{"formula": "NbN", "sg": "Fm3̄m", "case": "in shear on (111) along [1-10], other stresses relaxed", "xc": "RPBE", "remark": "not checked against measurements; in r2SCAN the structure is unstable, or nearly so, even before it's strained; earlier instabilities weren't tested", "γ_eng at τ_peak [%]": 10.5}
{"formula": "Sn", "sg": "I4₁/amd", "case": "white-tin-type structure, in shear on (010) along [100], other stresses relaxed", "xc": "RPBE", "remark": "not checked against measurements; the structure may change to another form before the highest stress", "γ_eng at τ_peak [%]": 13.1}
{"formula": "TiSi₂", "sg": "Cmcm", "case": "C49 structure, axes a < c < b, in shear on (001) along [100], other stresses relaxed", "xc": "r2SCAN", "remark": "not checked against measurements; in r2SCAN an instability sets in before the peak", "γ_eng at τ_peak [%]": 21}
{"formula": "HfN", "sg": "Fm3̄m", "case": "in shear on (111) along [11-2], other stresses relaxed", "xc": "r2SCAN", "remark": "not checked against measurements; in r2SCAN an instability sets in before the peak", "γ_eng at τ_peak [%]": 45.5}
{"formula": "TiAl₃", "sg": "I4/mmm", "case": "D022 structure, in shear on (010) along [100], other stresses relaxed", "xc": "r2SCAN", "remark": "not checked against measurements", "γ_eng at τ_peak [%]": 24.5}
{"formula": "CoSi₂", "sg": "Fm3̄m", "case": "fluorite-type structure, in shear on (111) along [1-10], other stresses relaxed", "xc": "RPBE", "remark": "not checked against measurements; in r2SCAN an instability sets in before the peak", "γ_eng at τ_peak [%]": 35}
{"formula": "BeO", "sg": "P63mc", "case": "wurtzite structure, in shear on (0001) along [1-100], other stresses relaxed", "xc": "r2SCAN", "remark": "not checked against measurements", "γ_eng at τ_peak [%]": 28}
{"formula": "InSb", "sg": "F4̄3m", "case": "in shear on (111) along [11-2], other stresses relaxed", "xc": "PBEsol", "remark": "not checked against measurements", "γ_eng at τ_peak [%]": 24.5}
{"formula": "Ni₂Si", "sg": "Pnma", "case": "Co2Si-type structure, axes b < a < c, in shear on (101) along [010], other stresses relaxed", "xc": "r2SCAN", "remark": "not checked against measurements", "γ_eng at τ_peak [%]": 17.5}
{"formula": "Ge₃N₄", "sg": "P6₃/m", "case": "β-Si3N4-type structure, in shear on (01-10) along [0001], other stresses relaxed", "xc": "RPBE", "remark": "not checked against measurements", "γ_eng at τ_peak [%]": 21}
{"formula": "Co", "sg": "Fm-3m", "case": "in shear on (111) along [1-10], other stresses relaxed", "xc": "r2SCAN", "remark": "not checked against measurements", "γ_eng at τ_peak [%]": 10.5}
{"formula": "CdTe", "sg": "F4̄3m", "case": "in shear on (110) along [1-10], other stresses relaxed", "xc": "r2SCAN", "remark": "not checked against measurements; in r2SCAN an instability sets in before the peak", "γ_eng at τ_peak [%]": 59.5}